Simulation summary

compound  space group  system  theory  remark  result
wurtzite AlN  P63mc  Ti_Al-Y_Al pair, charge +1, atom: Ti with 4 N at 1.88 to 1.96 Å, part of the defect  r2SCAN ΔSCF  such values missed their lab check, which had only other elements  Ti 2p BE shift referenced to the titanium-on-aluminum defect with charge +1 -0.18 eV; initial-state contribution to the Ti 2p core-level shift relative to substitutional Ti on the Al site in charge state +1 -0.17 eV; Ti 2p XPS shift due to final-state effects (referenced to titanium substituting for aluminum in the +1 charge state) -0.01 eV
HfZrO4  Pc  Ti on Hf's site next to Y on Zr's site, polar orthorhombic phase, Hf and Zr in alternate (001) planes, charge -1, atom: Ti with 7 O at 1.87 to 2.43 Å, part of the defect  PBEsol ΔSCF on r2SCAN geometries  such values missed their lab check, which had only other elements  Ti 2p BE shift referenced to the titanium-on-hafnium defect with charge 0 -0.25 eV
wurtzite GaN  P63mc  Ti_i center, charge +4, atom: Ti with 6 N at 1.82 to 2.68 Å and 6 Ga at 2.52 to 2.72 Å, part of the defect  HSE06 ΔSCF on r2SCAN geometries  such values missed their lab check, which had only other elements  Ti 2p BE shift referenced to the titanium-on-gallium defect with charge +1 1.53 eV
monoclinic HfO2(001) film with Ti3AlC(001) top and bottom electrodes  -  Ti atom (bonded to 1 O at 2.03 Å, 1 H at 2.06 Å, 1 C at 2.13 Å and 3 Al at 2.71 to 3.05 Å; bonded to the added H; in the electrode's outer plane) at interstitial H (1.8 Å into the monoclinic HfO2(001) from the electrode's outer plane) in a stack  r2SCAN ΔSCF  atoms' shifts narrowly missed their lab check; one small model of the interface; the stack's own moments are left out  defect-induced shift in the Ti 2p binding energy of the same atom 0.03 eV
TiN(001)/a-ZrO2/TiN(001) (+5.2 O/nm²)  -  Ti atom (bonded to 5 N at 1.92 to 2.14 Å; 2.2 Å from the defect's centre; 0.3 Å into the electrode from the electrode's outer plane) at an O vacancy (1.9 Å into the amorphous ZrO2 from the electrode's outer plane) in a stack  LAK ΔSCF on r2SCAN geometries  atoms' shifts narrowly missed their lab check; one small model of the interface; a lower structure may be missing  defect-induced shift in the Ti 2p binding energy of the same atom -0.71 eV
TiN(001)/a-Al2O3/TiN(001) (+5.2 O/nm²)  -  Ti atom (bonded to 5 N at 1.94 to 2.14 Å and 1 O at 2.17 Å; bonded to the added O; 2.2 Å into the electrode from the electrode's other outer plane) at O on N's site (4.3 Å into the electrode from the electrode's outer plane) in a stack  r2SCAN ΔSCF  atoms' shifts narrowly missed their lab check; one small model of the interface; the stack has a lower, rebuilt form  defect-induced shift in the Ti 2p binding energy of the same atom 0.11 eV
monoclinic HfO2(010) between TiN(001) electrodes with 7.5 more O per nm²  -  Ti atom (bonded to 4 N at 1.93 to 2.19 Å and 1 C at 2.08 Å; bonded to the added C; 0.3 Å into the electrode from the electrode's outer plane) at C on O's site (1.0 Å outside the electrode's outer plane) in a stack  PBEsol ΔSCF on r2SCAN geometries  atoms' shifts narrowly missed their lab check; one small model of the interface; includes a wider rearrangement of the stack; atoms move off their sites  defect-induced shift in the Ti 2p binding energy of the same atom -0.41 eV; contribution of initial-state effects to the titanium 2p XPS shift compared with the same atom without the defect -0.17 eV; Ti 2p ΔBE, final-state part (with defect minus without, same atom) -0.24 eV
monoclinic HfO2  P21/c  F_O-Ti_Hf pair, charge +1, on the O site with 3 Hf at 2.04 to 2.14 Å, atom: Ti with 6 O at 1.89 to 2.27 Å and 1 F at 2.14 Å, part of the defect  HSE06 ΔSCF on r2SCAN geometries  such values missed their lab check, which had only other elements  Ti 2p BE shift referenced to the titanium-on-hafnium defect with charge 0 0.39 eV